Relaxed structures from a DFT study of these cases:
- rutile TiO2 with 1 Sc for Ti and 1 interstitial Li in 16 formula units; lowest arrangement found, stress-free
- anatase TiO2 with 1 Sc for Ti and 1 interstitial Li in 16 formula units; lowest arrangement found, stress-free

They can include metastable forms, forms that only their symmetry keeps from distorting, and reference structures, such as a clean host or a free molecule. Many lattices were held, and may come from another functional. Learned potentials proposed many of the starting structures, and made any amorphous part.

A crystal, started in the rutile structure (1 Li, 32 O, 1 Sc and 15 Ti atoms), loosely relaxed in PBEsol with the lattice free:
49
Lattice="4.6001 4.6607 5.8973 4.5999 4.6605 -5.8971 -4.6119 4.6723 -5.8972" pbc="T T T"
O 0.946 8.411 -10.291
O -1.4 7.872 -8.849
O 0.944 8.427 -7.502
Ti 2.203 7.115 -7.368
Ti 2.384 11.529 -7.356
Li 2.308 4.669 -5.881
O -3.192 6.069 -5.894
O 1.321 6.209 -5.893
O -1.428 7.812 -5.893
O 3.21 7.914 -5.894
Sc -0.008 9.309 -5.894
O 3.281 12.46 -5.893
O 0.952 3.833 -4.498
O 3.657 5.466 -4.505
O -0.948 5.527 -4.375
Ti 2.202 7.117 -4.419
O 5.526 8.415 -4.428
O 3.7 10.181 -4.405
Ti 2.385 11.526 -4.43
O 0.944 8.429 -4.285
O -1.338 3.19 -2.955
Ti 0.062 4.541 -3.014
Ti 4.541 4.731 -3.032
O 1.382 6.085 -2.961
O 5.964 6.113 -2.948
O -1.4 7.872 -2.939
O 3.261 7.85 -2.933
Ti 4.664 9.201 -2.877
O 5.982 10.745 -2.93
O 3.641 5.555 -1.572
Ti 2.324 2.361 -1.503
O 0.926 3.755 -1.462
O -0.9 5.522 -1.485
Ti 2.287 6.883 -1.516
O 0.946 8.411 -1.496
O 3.653 10.188 -1.515
O 5.552 8.493 -1.391
Ti -0.003 4.633 0.002
O 1.39 6.066 0.004
O 6.036 6.124 0.004
O 3.19 7.86 0.004
Ti 0.238 9.283 0.003
Ti 4.341 9.303 0.003
Ti 2.324 2.361 1.511
Ti 2.286 6.883 1.521
O 3.641 5.556 1.579
Ti 4.54 4.732 3.039
O 5.964 6.114 2.957
O 3.657 5.466 4.513

A crystal, started in the rutile structure (1 Li, 32 O, 1 Sc and 15 Ti atoms), loosely relaxed in PBEsol with the lattice free:
49
Lattice="4.6828 4.6262 5.9035 4.6816 4.6204 -5.8981 -4.6414 4.5793 -5.899" pbc="T T T"
Ti 0.116 9.213 -11.688
O 0.942 8.302 -10.273
O 1.563 10.582 -8.723
Li 2.395 9.237 -7.543
O 0.882 8.222 -7.434
Ti 2.32 6.697 -7.304
Ti -2.252 6.929 -7.253
O 3.183 7.886 -5.917
O 1.61 10.618 -5.914
Ti -0.044 4.637 -5.81
O -3.19 5.96 -5.846
O 1.451 6.006 -5.791
O 0.902 3.677 -4.384
O 3.822 5.586 -4.394
Ti 2.453 7.033 -4.428
O 5.565 8.291 -4.361
O 3.837 10.146 -4.374
Ti 2.317 11.445 -4.388
O -0.856 5.504 -4.349
O 0.981 8.284 -4.255
O 3.205 3.23 -2.913
Ti 4.568 4.543 -2.897
Ti 0.205 4.687 -2.896
O 1.502 6.003 -2.905
O 3.28 7.871 -2.88
Ti 0.137 9.222 -2.875
Ti 4.674 9.236 -2.924
O 1.505 10.597 -2.884
O 6.153 10.6 -2.931
O -1.467 3.255 -2.824
O 3.76 5.585 -1.53
O 0.927 3.696 -1.412
O -0.756 5.586 -1.42
Ti 2.402 6.918 -1.408
Ti 7.094 7.213 -1.388
O 0.946 8.289 -1.392
O 5.626 8.382 -1.408
O 3.826 10.15 -1.415
Ti 0.145 4.716 0.038
O 3.181 3.182 0.077
Sc 4.653 4.629 0.064
O 1.521 5.99 0.068
O 3.286 7.846 0.053
O 7.94 7.902 0.115
Ti 2.268 2.263 1.611
Ti 2.493 6.975 1.627
O 3.811 5.619 1.661
O 3.244 3.264 2.964
O 3.774 5.512 4.507

A crystal, started in the rutile structure (1 Li, 32 O, 1 Sc and 15 Ti atoms), loosely relaxed in PBEsol with the lattice free:
49
Lattice="4.647 4.583 5.8988 4.6436 4.586 -5.8985 -4.6872 4.626 -5.9011" pbc="T T T"
O 0.787 8.322 -10.321
O 1.367 10.59 -8.86
O 0.846 8.275 -7.392
Ti -2.303 6.93 -7.339
Ti 2.236 6.885 -7.294
O -3.23 5.981 -5.911
O 1.402 5.982 -5.873
O 3.16 7.848 -5.889
O 1.437 10.54 -5.892
Ti -0.138 4.662 -5.826
Ti 0.072 9.105 -5.816
O 0.856 3.635 -4.48
Ti 2.337 11.519 -4.468
O -0.866 5.53 -4.35
O 3.765 5.513 -4.439
Ti 2.43 6.843 -4.407
O 5.509 8.29 -4.441
O 3.753 10.15 -4.421
O 0.804 8.231 -4.349
O 3.193 3.223 -2.952
Ti 4.624 4.586 -2.957
O 1.504 5.921 -2.97
O 3.209 7.824 -2.969
O -1.41 3.185 -2.851
Ti -0.001 4.347 -2.943
Li -0.033 6.896 -2.948
Ti 4.639 9.234 -2.947
O 6.029 10.51 -2.832
O -0.858 5.546 -1.567
O 0.771 8.268 -1.558
O 3.786 5.495 -1.46
Ti 2.441 6.799 -1.495
Ti 6.816 6.962 -1.488
O 5.49 8.251 -1.464
O 3.721 10.135 -1.486
O 0.881 3.649 -1.428
Ti -0.072 4.727 -0.092
O 1.38 5.963 -0.137
O 3.181 7.881 -0.105
Ti 0.047 9.13 -0.056
O 3.218 3.185 0.014
O 7.841 7.783 -0.016
O 3.811 5.473 1.422
Ti 2.179 2.385 1.482
Sc 2.267 6.874 1.464
O 3.116 3.249 2.947
O 6.078 6.001 2.947
Ti 4.627 4.826 2.973
O 3.753 5.525 4.474

A crystal, started in the rutile structure (1 Li, 32 O, 1 Sc and 15 Ti atoms), relaxed in PBEsol with the lattice free:
49
Lattice="4.5919 4.654 5.8955 4.5964 4.6564 -5.9009 -4.6053 4.6699 -5.8974" pbc="T T T"
O 0.959 8.525 -10.241
O -1.345 7.804 -8.841
Ti 2.271 6.914 -7.365
O 0.936 8.412 -7.309
Ti -0.055 4.7 -5.86
Ti 0.049 9.238 -5.885
O 1.365 6.09 -5.83
O -1.352 7.851 -5.805
O 3.228 7.854 -5.849
Ti 4.594 9.277 -5.802
O 3.234 12.472 -5.738
Ti 2.299 6.998 -4.416
O 0.885 3.736 -4.343
O -0.946 5.54 -4.348
O 3.689 5.554 -4.344
Ti -2.302 6.974 -4.35
O 0.939 8.43 -4.331
O 5.534 8.38 -4.341
O 3.624 10.092 -4.331
Li 4.6 11.629 -4.267
O 1.333 6.051 -3.014
Ti 4.672 4.773 -2.891
O 3.247 7.838 -2.93
O -1.374 7.873 -2.876
Ti 4.526 9.173 -2.89
O 5.937 10.794 -2.908
O -1.346 3.206 -2.823
Ti 0.004 4.745 -2.847
O 6.004 6.109 -2.845
Ti 0.014 9.264 -2.844
Ti 2.371 2.42 -1.456
O 0.987 3.814 -1.395
O 3.709 5.442 -1.38
O -0.878 5.569 -1.381
Sc 2.227 6.901 -1.375
O 5.542 8.422 -1.378
O 0.859 8.467 -1.38
O 3.669 10.179 -1.409
Ti 6.969 7.08 -1.337
O 5.98 6.075 0.03
Ti 0.075 0.099 0.086
O 1.391 1.464 0.059
O 3.264 7.888 0.134
O 1.301 6.106 0.292
O 3.741 5.533 1.551
Ti 2.535 6.945 1.558
Ti 6.64 6.974 1.55
O 5.955 6.098 3.083
O 3.642 5.515 4.497

A crystal, started in the rutile structure (1 Li, 32 O, 1 Sc and 15 Ti atoms), relaxed in r2SCAN+rVV10 with the lattice free:
49
Lattice="4.5813 4.6469 5.9164 4.5861 4.649 -5.9218 -4.5941 4.6618 -5.9181" pbc="T T T"
O 0.962 8.509 -10.279
O -1.332 7.79 -8.871
Ti 2.263 6.907 -7.383
O 0.939 8.401 -7.333
Ti -0.046 4.689 -5.876
O 1.36 6.084 -5.852
O 3.224 7.839 -5.872
Ti 0.044 9.224 -5.898
Ti 4.653 4.74 -5.834
O -1.346 7.836 -5.828
Ti 4.586 9.259 -5.819
O 3.236 12.453 -5.762
O 0.891 3.734 -4.36
O -0.946 5.53 -4.364
O 3.678 5.543 -4.36
Ti -2.296 6.955 -4.363
Ti 2.296 6.988 -4.42
O 5.524 8.371 -4.358
O 0.94 8.42 -4.348
O 3.611 10.081 -4.348
Li 4.592 11.609 -4.287
O 1.328 6.046 -3.024
Ti 0.006 4.728 -2.855
Ti 4.653 4.755 -2.896
O 5.986 6.1 -2.857
O 3.245 7.828 -2.943
O -1.368 7.859 -2.886
Ti 4.526 9.167 -2.896
Ti 0.01 9.251 -2.851
O 5.917 10.78 -2.92
O -1.338 3.199 -2.836
Ti 2.367 2.406 -1.457
O 0.99 3.813 -1.402
O 3.698 5.43 -1.388
O -0.88 5.559 -1.389
Sc 2.224 6.893 -1.379
O 5.532 8.411 -1.386
O 0.86 8.46 -1.388
O 3.655 10.161 -1.412
Ti 6.956 7.056 -1.345
O 5.962 6.069 0.033
O 1.382 1.465 0.058
O 3.263 7.874 0.136
O 1.29 6.101 0.291
O 3.726 5.523 1.553
Ti 2.524 6.943 1.564
Ti 6.635 6.957 1.556
O 5.936 6.093 3.088
O 3.628 5.504 4.511

A crystal, started in the rutile structure (1 Li, 32 O, 1 Sc and 15 Ti atoms), relaxed in LDA with the lattice free:
49
Lattice="4.5403 4.6083 5.8544 4.5466 4.6101 -5.8607 -4.554 4.6238 -5.8557" pbc="T T T"
O 0.969 8.435 -10.17
O -1.313 7.731 -8.785
Ti 2.238 6.851 -7.293
Ti -2.198 7.002 -7.287
O 0.929 8.327 -7.258
Ti 2.343 11.618 -7.197
Ti -0.036 4.645 -5.807
Ti 4.602 4.686 -5.779
O 1.347 6.031 -5.788
O -1.334 7.775 -5.758
O 3.197 7.776 -5.82
Ti 0.038 9.153 -5.826
Ti 4.548 9.183 -5.763
O 3.216 12.352 -5.695
Ti 2.288 6.936 -4.362
O 0.884 3.701 -4.316
O -0.943 5.481 -4.318
O 3.648 5.497 -4.316
Ti -2.289 6.884 -4.316
O 5.472 8.303 -4.313
O 0.939 8.356 -4.304
O 3.565 10.004 -4.304
Li 4.549 11.515 -4.258
O 1.317 5.997 -3.001
Ti 4.6 4.698 -2.862
O -1.356 7.797 -2.864
O 3.216 7.765 -2.908
Ti 4.497 9.108 -2.863
O 5.856 10.688 -2.895
O -1.324 3.176 -2.799
Ti 0.007 4.678 -2.826
O 5.932 6.048 -2.819
Ti 0.006 9.179 -2.827
O 0.984 3.785 -1.387
O 3.659 5.386 -1.375
O -0.874 5.52 -1.375
Sc 2.2 6.832 -1.367
O 5.489 8.346 -1.373
O 0.855 8.385 -1.373
O 3.623 10.087 -1.399
O 1.369 1.453 0.047
O 5.909 6.02 0.023
O 3.233 7.809 0.125
O 1.275 6.053 0.291
O 3.693 5.482 1.536
Ti 6.588 6.884 1.54
Ti 2.491 6.901 1.55
O 5.883 6.043 3.064
O 3.592 5.457 4.465
